Within DD-PBE0 on HSE06 geometries, a Pt substitutional in C (Fd-3m, no. 227) (charge +1, spin 1/2, about C3v symmetry, nucleus: C with 3 C at 1.50 Å and 1 Pt at 1.86 Å, with the most spin) is found to have a ¹³C isotropic hyperfine parameter a<sub>iso</sub> of 51.1 MHz, a dipolar ¹³C hyperfine coupling constant T (A∥ = a<sub>iso</sub> + 2T) of 44.6 MHz and a spin-up minus spin-down electron count in the atom's Voronoi cell of 0.347 electrons.
Within PBEsol on HSE06 geometries, Be substituting for Si complexed with N substituting for C in 4H-SiC (P6<sub>3</sub>mc, no. 186) (4H polytype, charge 0, spin 1/2, on the hexagonal site of C and the hexagonal site of Si, about Cs symmetry, nucleus: C with 4 Si at 1.88 to 1.89 Å, 2.98 Å from the atom with the most spin) is found to have a ¹³C isotropic hyperfine parameter a<sub>iso</sub> of 5.45 MHz, a dipolar ¹³C hyperfine coupling constant T (A∥ = a<sub>iso</sub> + 2T) of 4.22 MHz and a spin-up minus spin-down electron count in the atom's Voronoi cell of 0.039 electrons.